{"compound": "amorphous SiO2 with a surface OH density of 4.1 nm⁻²", "system": "reaction O-H* + O-Ti(C5H5)(NMe2)2* → (O)2Ti(C5H5)(NMe2)* + HNMe2 (later ligand exchange; following O-H* + TiCp(NMe2)3 → O-Ti(C5H5)(NMe2)2* + HNMe2; the grafted Ti is bonded to one O of the surface), lateral cell size 1.45 nm²", "method": "r²SCAN+rVV10", "remark": "one patch of a glass that a learned potential made", "newly formed Ti–O bond distance in the final state [Å]": 1.87}
{"compound": "oxygen vacancy near the Al2O3/Al0.25Ga0.75N(0001) interface", "system": "1.1 Å into the amorphous Al2O3 from interface 1, the Ga face, (0001), of Al0.25Ga0.75N against Al2O3, total charge 0, reaction: the O vacancy + H2 → 2 H on its cations", "method": "RPBE", "remark": "one path at one site in one model; a doubtful saddle; no saddle lies above both ends; not checked against measurements", "back-reaction barrier, Eb,rev [eV]": 1.87}
{"compound": "strontium-doped ZrO2, antipolar orthorhombic phase (Pbca), 6.25% of cation sites doped, 3.12% of oxygen sites vacant as compensation", "system": "Zr30Sr2O62 SQS supercell, one configuration, matched to the polar phase's (001) plane at +2% biaxial strain, own lowest-energy orientation", "method": "DFT (LDA)", "remark": "not checked against measurements", "energy above the polar Pca2_1 film [meV per formula unit]": -28.6}
{"compound": "aluminum antimonide", "system": "Sr_{Al} defect", "method": "DD-RSH-CAM", "nearest-neighbour distance dNN of Sr (neighbour: Sb), charge +1 [Å]": 3.14, "off-center displacement of Sr (charge state +1) [Å]": 1.36, "nearest-neighbour distance dNN of Sr (neighbour: Sb), charge 0 [Å]": 3.06, "off-center displacement of Sr (charge state 0) [Å]": 1.20, "nearest-neighbour distance dNN of Sr (neighbour: Sb), charge -1 [Å]": 3.04, "off-center displacement of Sr (charge state -1) [Å]": 1.10}
{"compound": "Si(001)-2×1 with adsorbed H on all spectator sites", "system": "band of the umbrella of GeH3 bonded to Ge (mixed with the umbrella of GeH3 bonded to Si; one mode per cell) at the reacting site after the step Ge2H6(g) → GeH3* + GeH3* (at the two atoms of one dimer (bare Si and bare Ge)), A_cell = 2.4 nm²", "method": "DFT-PBEsol", "remark": "not checked against measurements; the product may have lower forms", "integrated IR absorption intensity per cell, polarised along the surface normal [km/mol]": 7.5}
{"compound": "Y2Si2O7 (amorphous)", "system": "one He atom", "method": "r²SCAN on r²SCAN+rVV10 geometries", "remark": "not checked against measurements; a learned potential made the glass", "energy barrier for permeation from the gas phase to the highest saddle point on the most favourable path through the glass, median across 5 simulation cells [eV]": 1.27, "energy barrier for diffusion along the easiest path through the glass (highest point minus lowest-energy site, median of 5 supercells) [eV]": 1.17}
{"compound": "pristine Mo(110) slab", "system": "band of the C-C stretch of CH3 bonded to C (one mode per cell) at the reacting site before the step Et* → CH2=CH2* + H* (earlier: Et is adsorbed alone), A_cell = 1.1 nm²", "method": "r²SCAN+rVV10", "remark": "not checked against measurements", "integrated IR absorption intensity per cell, polarised along the surface normal [km/mol]": 0.1}
{"compound": "interstitially incorporated Rh in amorphous MgSiO3", "system": "q = +3, midgap Fermi level, mean over the most stable site in each supercell", "method": "PBEsol on r²SCAN geometries", "remark": "not checked against measurements; a learned potential made the glass", "heat of solution relative to bulk Rh [eV]": 4.97, "solution energy referenced to the isolated Rh atom [eV]": -1.70}
{"compound": "Sn_Mo–H_ad defect pair in a free-standing trigonal-prismatic (2H) MoS2 monolayer", "method": "hybrid DFT (HSE06)", "remark": "not checked against measurements", "formation energy when neutral (from α-Sn, H2 gas and bcc Mo) [eV]": 5.63}
{"compound": "InF3(01-12) slab", "system": "reaction In* + 3 F* + 2 CH3CN(g) → In vacancy + InF3(CH3CN)2(g) at a top In atom (originally bonded to 6 F), A = 1.17 nm² per surface cell", "method": "rev-vdW-DF2//r²SCAN+rVV10", "remark": "not checked against measurements", "overall reaction energy, normalised to the number of atoms removed [eV]": 2.73}
{"compound": "Ir(MeCp)(cod) adsorbed on Ir(211) precovered with 7.7 NH per nm²", "system": "1.82 nm² cell, cod: 1,5-cyclooctadiene", "method": "RPBE//rev-vdW-DF2", "remark": "the same calculation in rev-vdW-DF2 missed its lab check on clean surfaces; an adsorbate's ring lies on the surface, and has nearly left its metal; it binds differently on the clean surface", "change in adsorption energy relative to the clean surface (positive = weaker binding) [eV]": 1.61}
{"compound": "pristine GaP(110) surface", "system": "etch step *Ga + *PH2 + HBr(g) → *Ga-Br + PH3(g) (HBr turning PH2 into PH3; once the site has reacted with 2 HBr), A = 1.25 nm² per surface cell", "method": "HSE06-D3(BJ)//r²SCAN+rVV10", "remark": "not checked against measurements; a better way to the gas may need less; a higher saddle may lie on the way; the saddle covers only a later part of the step", "overall barrier height with desorption, max(Ej − Ei) for state j after state i [eV]": 1.31}
{"compound": "gas-phase dissociative ionization e⁻ + MgH(NEt2) → MgH⁺ + NEt2 + 2 e⁻", "method": "CCSD(T)//ωB97X-D3(BJ)", "remark": "not checked against measurements", "0 K thermochemical threshold energy [eV]": 10.09}
{"compound": "gallium antimonide", "system": "Au_{i} defect", "method": "G0W0 from r²SCAN + r²SCAN+rVV10 relaxation energies", "remark": "an unsure finite-size correction; a lower state may be missing; spin-orbit coupling matters here, and is left out; less sure for a partly filled d or f shell; not converged with the cell's size; not checked against measurements", "trap level Et − Ev (+/0) [eV]": 0.91}
{"compound": "the reaction Ti(CH2)Cl3* → TiCl3* + CH2* on Si/Ti-terminated C54-TiSi2(131) (axes a < b < c)", "method": "optB88-vdW//rev-vdW-DF2", "remark": "this method puts whole depositions too far uphill", "reaction energy relative to isolated adsorbed species, without coadsorbate interactions [eV]": -0.64}
{"compound": "non-crystalline In-Ga oxide of metal composition In:Ga = 1:5", "system": "O atom (bonded to 1 In and 2 Ga at 1.84 to 2.16 Å), no defects, quench #4", "method": "DFT (r2SCAN)", "remark": "such values missed their lab check; a learned potential made the glass", "¹⁷O quadrupolar coupling constant C_Q [MHz]": 5.94, "asymmetry ηQ of the quadrupole coupling tensor": 0.35}
{"compound": "cubic indium(III) oxide", "system": "C_{O}–Ga_{In} center, charge +3, spin 1/2, on the In site with 6 O at a mean 2.19 Å, about C1 symmetry, nucleus: In with 5 O at 2.08 to 2.19 Å, 4.11 Å from the atom with the most spin", "method": "DD-PBE0 on HSE06 geometries", "remark": "probably depends on the cell's size; the isotropic part lacks core polarization", "A_iso(¹¹⁵In) [MHz]": 599, "¹¹⁵In dipolar hyperfine coupling T (A∥ = A_iso + 2T) [MHz]": 9.78}
{"compound": "reaction Cu(hfac)(cod)* → Cu(CF3C(O)CC(CF3)O)(cod)* + H* on Al-terminated θ-CuAl2(001) precovered with 13.7 H per nm²", "system": "1.83 nm² cell, cod: 1,5-cyclooctadiene, hfac: hexafluoroacetylacetonate", "method": "rev-vdW-DF2", "remark": "the surface itself rearranges; the layer rearranges into a higher form than its reference, and a lower one may exist; may include a further rebuilding of the surface", "stretched C-H bond length in the TS geometry (bond breaking) [Å]": 1.89, "magnitude of the TS imaginary frequency with the slab atoms held fixed [1/cm]": 921, "zero-point energy correction to the forward activation energy [eV]": -0.22}
{"compound": "gaseous CoF(CO)2", "method": "ωB97M-V//ωB97X-D3(BJ)", "multiplicity of the most stable spin state": 3}
{"compound": "pristine tungsten (110) substrate", "system": "W atom (in C4O4W; bonded to 4 C, and to 2 W of the surface) of the adsorbed product of the step W(CO)5* → W(CO)4* + CO* (earlier: W(CO)6 dissociates at its bond to CO), 0.88 nm⁻² coverage", "method": "PBEsol ΔSCF on r²SCAN+rVV10 geometries", "remark": "its lab check passed, but had no case like this; the product may have lower forms; less sure for a transition metal in a compound", "W 4f7/2 binding energy (referenced to the Fermi level, calibrated to one measured line) [eV]": 31.15, "XPS chemical shift of W 4f7/2 from the substrate component [eV]": -0.24}
{"compound": "a-InGaZnO (In:Ga:Zn = 3:1:1)", "system": "O atom (bonded to 2 In and 1 Ga; 3.39 Å from the defect) at an O vacancy holding two H (charge 0; as two H on metals; the missing O was bonded to 4 In; nearest metals In at 2.1 Å, In at 2.2 Å, In at 2.4 Å, In at 2.6 Å and In at 3.8 Å)", "method": "DFT (r2SCAN)", "remark": "such values missed their lab check; a learned potential made the glass; the structure isn't a minimum in HSE06", "¹⁷O quadrupolar coupling constant C_Q [MHz]": 5.27, "asymmetry ηQ of the quadrupole coupling tensor": 0.63}
{"compound": "hydroxylated rutile SnO2(110), with 4.7 terminal OH and 4.7 bridging OH per nm²", "system": "ordered monolayer of the aminosilane C10H17NSi (O-H* + R-SiMe2(NMe2) → O-SiMe2R* + HNMe2, R = phenyl), grafting density 3.11 molecules/nm², 2 per simulation cell", "method": "BEEF-vdW on rev-vdW-DF2 geometries", "remark": "not checked against measurements; sensitive to the slab's thickness", "per-molecule reaction energy ΔEr (from the uncoated surface and gaseous reactant, ΔEr < 0 favorable) [eV]": -0.05}
{"compound": "β-Si3N4(0001) (NH2: 6.0 nm⁻², NH: 6.0 nm⁻²)", "system": "band of the N-H stretch of hydrogen-bonded NH bonded to two Si (the higher in wavenumber of 2 such; one mode per cell) at the reacting site after the step N-H* + SiCl4 → N-SiCl3* + HCl, A_cell = 1.5 nm²", "method": "DFT-PBEsol", "remark": "such values missed their lab check in r2SCAN+rVV10; the product may have lower forms", "harm. freq. [1/cm]": 3040}
{"compound": "CH3NH adsorbed on the Al/Cu-terminated (001) surface of η2-CuAl, indexed with b < c < a", "method": "rev-vdW-DF2", "remark": "this method missed its lab check", "formation energy E_f with respect to gaseous CH4, NH3 and H2 [eV]": -0.32}